DFT results

Formula & Space group & System & Theory & Remark & Result \\
\hline
CaO$_{11}$Ti$_5$ & Pnma & mobile holes (h⁺) & DFT-HSE06 & The holes are so heavy that they may hop rather than move in bands, which the calculation assumes & S (600 K, doping 1e+18 cm⁻³) 786 uV/K; S (600 K, doping 1e+19 cm⁻³) 587 uV/K; S (600 K, doping 1e+20 cm⁻³) 389 uV/K; S (600 K, doping 1e+21 cm⁻³) 188 uV/K \\
α-vanadium pentoxide & - & electrons in the conduction band & HSE06+SOC & - & S (600 K, doping 1e+18 cm⁻³) -735 uV/K; S (600 K, doping 1e+19 cm⁻³) -537 uV/K; S (600 K, doping 1e+20 cm⁻³) -340 uV/K; S (600 K, doping 1e+21 cm⁻³) -155 uV/K \\
LaO$_6$Y$_3$ & C2 & electrons in the conduction band & HSE06+SOC & - & S (600 K, doping 1e+18 cm⁻³) -511 uV/K; S (600 K, doping 1e+19 cm⁻³) -315 uV/K; S (600 K, doping 1e+20 cm⁻³) -138 uV/K; S (600 K, doping 1e+21 cm⁻³) -15 uV/K \\
O$_{12}$S$_3$ZnZr & R3c & mobile holes (h⁺) & HSE06+SOC & The holes are so heavy that they may hop rather than move in bands, which the calculation assumes & S (600 K, doping 1e+18 cm⁻³) 822 uV/K; S (600 K, doping 1e+19 cm⁻³) 623 uV/K; S (600 K, doping 1e+20 cm⁻³) 424 uV/K; S (600 K, doping 1e+21 cm⁻³) 224 uV/K \\
ordered AgTe$_{0.5}$S$_{0.5}$ & Cmc2$_1$ & mobile holes (h⁺) & r²SCAN+SOC & The undoped crystal's own electrons and holes change the coefficient by 10 μV/K or more up to 10²⁰ per cm³ at 300 K, up to 10²⁰ at 600 K and up to 10²¹ at 900 K, and the second set's often at heavier doping and lower temperature too. Those values, of which some even have their sign reversed, hang on the overlap, and on giving electrons and holes the same relaxation time. r2SCAN can close a real gap. HSE06 gives these bands no gap & S (600 K, doping 1e+18 cm⁻³) -30 uV/K; S (600 K, doping 1e+19 cm⁻³) -29 uV/K; S (600 K, doping 1e+20 cm⁻³) -27 uV/K; S (600 K, doping 1e+21 cm⁻³) 24 uV/K \\
O$_6$PtTeZn & P$\bar{3}$1c & electrons in the conduction band & HSE06+SOC & - & S (600 K, doping 1e+18 cm⁻³) -465 uV/K; S (600 K, doping 1e+19 cm⁻³) -271 uV/K; S (600 K, doping 1e+20 cm⁻³) -110 uV/K; S (600 K, doping 1e+21 cm⁻³) -75 uV/K \\
OSr$_2$Te & P4/nmm & mobile holes (h⁺) & r²SCAN+SOC & - & S (600 K, doping 1e+18 cm⁻³) 640 uV/K; S (600 K, doping 1e+19 cm⁻³) 443 uV/K; S (600 K, doping 1e+20 cm⁻³) 253 uV/K; S (600 K, doping 1e+21 cm⁻³) 96 uV/K \\
CuPbTb & P6$_3$mc & mobile holes (h⁺) & r²SCAN+SOC & The undoped crystal's own electrons and holes change the coefficient by 10 μV/K or more up to 10²⁰ per cm³ at 300 K, up to 10²⁰ at 600 K and up to 10²¹ at 900 K, and the second set's often at heavier doping and lower temperature too. Those values, of which some even have their sign reversed, hang on the overlap, and on giving electrons and holes the same relaxation time. r2SCAN can close a real gap. In the DFT code and without spin-orbit coupling, HSE06 gives these bands no gap & S (600 K, doping 1e+18 cm⁻³) -28 uV/K; S (600 K, doping 1e+19 cm⁻³) -28 uV/K; S (600 K, doping 1e+20 cm⁻³) -27 uV/K; S (600 K, doping 1e+21 cm⁻³) 13 uV/K \\
BaIn$_2$P$_2$ & P2$_1$/m & electrons in the conduction band & r²SCAN+SOC & The undoped crystal's own electrons and holes change the coefficient by 10 μV/K or more up to 10¹⁸ per cm³ at 900 K, and the second set's often at heavier doping and lower temperature too. Those values hang on the gap, and on giving electrons and holes the same relaxation time. r2SCAN usually makes a gap too narrow. HSE06 gives these bands a gap of 0.96 eV & S (600 K, doping 1e+18 cm⁻³) -488 uV/K; S (600 K, doping 1e+19 cm⁻³) -294 uV/K; S (600 K, doping 1e+20 cm⁻³) -124 uV/K \\
PrRbS$_2$ & R$\bar{3}$m & mobile holes (h⁺) & DFT-HSE06 & - & S (600 K, doping 1e+18 cm⁻³) 682 uV/K; S (600 K, doping 1e+19 cm⁻³) 484 uV/K; S (600 K, doping 1e+20 cm⁻³) 292 uV/K; S (600 K, doping 1e+21 cm⁻³) 141 uV/K \\
Lu$_2$O$_4$Zn & C2/m & mobile holes (h⁺) & r²SCAN+SOC & - & S (600 K, doping 1e+18 cm⁻³) 798 uV/K; S (600 K, doping 1e+19 cm⁻³) 600 uV/K; S (600 K, doping 1e+20 cm⁻³) 404 uV/K; S (600 K, doping 1e+21 cm⁻³) 218 uV/K \\
AgO$_7$Se$_2$Ta & Cmcm & mobile holes (h⁺) & r²SCAN+SOC & The holes are so heavy that they may hop rather than move in bands, which the calculation assumes & S (600 K, doping 1e+18 cm⁻³) 781 uV/K; S (600 K, doping 1e+19 cm⁻³) 583 uV/K; S (600 K, doping 1e+20 cm⁻³) 384 uV/K; S (600 K, doping 1e+21 cm⁻³) 184 uV/K \\
strontium boroarsenate & P3$_1$21 & electrons in the conduction band & r²SCAN+SOC & - & S (600 K, doping 1e+18 cm⁻³) -502 uV/K; S (600 K, doping 1e+19 cm⁻³) -306 uV/K; S (600 K, doping 1e+20 cm⁻³) -131 uV/K \\
Se$_2$SrTe & Pm & electrons in the conduction band & r²SCAN+SOC & The undoped crystal's own electrons and holes change the coefficient by 10 μV/K or more up to 10¹⁸ per cm³ at 600 K and up to 10¹⁹ at 900 K, and the second set's often at heavier doping and lower temperature too. Those values hang on the gap, and on giving electrons and holes the same relaxation time. r2SCAN usually makes a gap too narrow. HSE06 gives these bands a gap of 0.78 eV & S (600 K, doping 1e+18 cm⁻³) -435 uV/K; S (600 K, doping 1e+19 cm⁻³) -289 uV/K; S (600 K, doping 1e+20 cm⁻³) -140 uV/K; S (600 K, doping 1e+21 cm⁻³) -65 uV/K \\
Ca$_2$InN & Cmcm & electrons in the conduction band & r²SCAN+SOC & The undoped crystal's own electrons and holes change the coefficient by 10 μV/K or more up to 10²¹ per cm³ at 300 K, up to 10²¹ at 600 K and up to 10²¹ at 900 K, and the second set's often at heavier doping and lower temperature too. Those values, of which some even have their sign reversed, hang on the overlap, and on giving electrons and holes the same relaxation time. r2SCAN can close a real gap. HSE06 gives these bands no gap & S (600 K, doping 1e+18 cm⁻³) 14 uV/K; S (600 K, doping 1e+19 cm⁻³) 14 uV/K; S (600 K, doping 1e+20 cm⁻³) 14 uV/K; S (600 K, doping 1e+21 cm⁻³) 5 uV/K \\
FePS & P21/c & holes & r²SCAN+SOC & The undoped crystal's own electrons and holes change the coefficient by 10 μV/K or more up to 10¹⁹ per cm³ at 600 K and up to 10²⁰ at 900 K, and the second set's often at heavier doping and lower temperature too. Those values, of which some even have their sign reversed, hang on the gap, and on giving electrons and holes the same relaxation time. r2SCAN usually makes a gap too narrow & S (600 K, doping 1e+18 cm⁻³) 310 uV/K; S (600 K, doping 1e+19 cm⁻³) 594 uV/K; S (600 K, doping 1e+20 cm⁻³) 411 uV/K; S (600 K, doping 1e+21 cm⁻³) 217 uV/K \\